Simulation summary

## HfO2 (Pca21, no. 29), (Ta_Hf + Sc_Hf) complex, energetically preferred configuration in each charge state
DD-r²SCAN results
remark: the supercell may bias an open shell's anisotropy; not checked against measurements
lowest principal value of the defect elastic dipole, q = -1, Fermi energy at the valence-band maximum (expansion positive): -3.4 eV
intermediate principal value of the force dipole tensor (elastic dipole, positive for dilation of the crystal) in the -1 charge state, EF at the valence band top: 0.8 eV
maximum eigenvalue of the elastic dipole tensor Pij for q = -1 and EF = E_VBM (positive = expansive): 2.6 eV

## monoclinic ZrO2 (P21/c), Cl on O's site next to Sr on Zr's site, in its lowest form at each charge
DD-r²SCAN results
remark: the supercell may bias an open shell's anisotropy; unreliable, as a carrier is only weakly bound; not checked against measurements
lowest principal value of the defect elastic dipole, q = -2, Fermi energy at the valence-band maximum (expansion positive): 13.4 eV
intermediate principal value of the force dipole tensor (elastic dipole, positive for dilation of the crystal) in the -2 charge state, EF at the valence band top: 29.5 eV
maximum eigenvalue of the elastic dipole tensor Pij for q = -2 and EF = E_VBM (positive = expansive): 38.2 eV

## hafnon (HfSiO4), (Si_Hf + B_Si) complex, energetically preferred configuration in each charge state
r²SCAN results
remark: the pair may not be bound; not checked against measurements
lowest principal value of the defect elastic dipole, q = -3, Fermi energy at the valence-band maximum (expansion positive): 4.9 eV
intermediate principal value of the force dipole tensor (elastic dipole, positive for dilation of the crystal) in the -3 charge state, EF at the valence band top: 10.2 eV
maximum eigenvalue of the elastic dipole tensor Pij for q = -3 and EF = E_VBM (positive = expansive): 11.5 eV

## rhombohedral LaAlO3, (N_O + F_O) complex, energetically preferred configuration in each charge state
DD-r²SCAN results
remark: rough, as the host's stress is far from linear; not checked against measurements
lowest principal value of the force dipole tensor at defect charge q = 0 (positive when it dilates the crystal): 1.6 eV
median of the three elastic dipole tensor eigenvalues for the defect with charge 0 (positive when the crystal tends to expand): 2.8 eV
elastic dipole tensor, max. principal value (q = 0, > 0 for expansion): 7.9 eV

## α-Al2O3 (R-3c), C on Al's site next to Si on Al's site, in its lowest form at each charge
HSE06 results
remark: not checked against measurements
lowest principal value of the defect elastic dipole, q = +2, Fermi energy at the valence-band maximum (expansion positive): -12.6 eV
intermediate principal value of the force dipole tensor (elastic dipole, positive for dilation of the crystal) in the +2 charge state, EF at the valence band top: -12.6 eV
maximum eigenvalue of the elastic dipole tensor Pij for q = +2 and EF = E_VBM (positive = expansive): 17.1 eV

## cubic BN, Ta_i, lowest-energy state along the hop path
PBEsol results
remark: not checked against measurements
lowest principal value of the defect elastic dipole, q = +2, Fermi energy at the valence-band maximum (expansion positive): 42.1 eV
intermediate principal value of the force dipole tensor (elastic dipole, positive for dilation of the crystal) in the +2 charge state, EF at the valence band top: 57.8 eV
maximum eigenvalue of the elastic dipole tensor Pij for q = +2 and EF = E_VBM (positive = expansive): 83.0 eV

## 4H-SiC (P63mc, no. 186), (F_i + Ti_Si) complex, energetically preferred configuration in each charge state
HSE06 results
remark: not checked against measurements
lowest principal value of the defect elastic dipole, q = +1, Fermi energy at the valence-band maximum (expansion positive): 18.9 eV
intermediate principal value of the force dipole tensor (elastic dipole, positive for dilation of the crystal) in the +1 charge state, EF at the valence band top: 18.9 eV
maximum eigenvalue of the elastic dipole tensor Pij for q = +1 and EF = E_VBM (positive = expansive): 27.0 eV

## GaN, (Sn_Ga + Mg_Ga) complex, energetically preferred configuration in each charge state
DD-r²SCAN results
remark: not checked against measurements
lowest principal value of the force dipole tensor at defect charge q = 0 (positive when it dilates the crystal): 9.8 eV
median of the three elastic dipole tensor eigenvalues for the defect with charge 0 (positive when the crystal tends to expand): 12.6 eV
elastic dipole tensor, max. principal value (q = 0, > 0 for expansion): 12.6 eV

## diamond-cubic Ge (Fd-3m), As on Ge's site next to Sb on Ge's site, in its lowest form at each charge
DD-r²SCAN results
lowest principal value of the force dipole tensor at defect charge q = 0 (positive when it dilates the crystal): 4.5 eV
median of the three elastic dipole tensor eigenvalues for the defect with charge 0 (positive when the crystal tends to expand): 4.5 eV
elastic dipole tensor, max. principal value (q = 0, > 0 for expansion): 10.8 eV

## cubic Y2O3 (Ia-3, no. 206), (Zr_Y + Ca_Y) complex, energetically preferred configuration in each charge state
HSE06 results
remark: not checked against measurements
lowest principal value of the force dipole tensor at defect charge q = 0 (positive when it dilates the crystal): -6.2 eV
median of the three elastic dipole tensor eigenvalues for the defect with charge 0 (positive when the crystal tends to expand): -4.8 eV
elastic dipole tensor, max. principal value (q = 0, > 0 for expansion): -3.3 eV

## quartz (SiO2) (P3221, no. 154), (Cu_i + Ge_Si) complex, energetically preferred configuration in each charge state
HSEsol results
remark: the supercell may bias an open shell's anisotropy; not checked against measurements
lowest principal value of the defect elastic dipole, q = +2, Fermi energy at the valence-band maximum (expansion positive): -2.8 eV
intermediate principal value of the force dipole tensor (elastic dipole, positive for dilation of the crystal) in the +2 charge state, EF at the valence band top: -1.2 eV
maximum eigenvalue of the elastic dipole tensor Pij for q = +2 and EF = E_VBM (positive = expansive): 3.8 eV

## MgO, (Sc_Mg + F_O) complex, energetically preferred configuration in each charge state
DD-r²SCAN results
remark: the pair may not be bound; not checked against measurements
lowest principal value of the defect elastic dipole, q = +2, Fermi energy at the valence-band maximum (expansion positive): 9.1 eV
intermediate principal value of the force dipole tensor (elastic dipole, positive for dilation of the crystal) in the +2 charge state, EF at the valence band top: 9.3 eV
maximum eigenvalue of the elastic dipole tensor Pij for q = +2 and EF = E_VBM (positive = expansive): 9.3 eV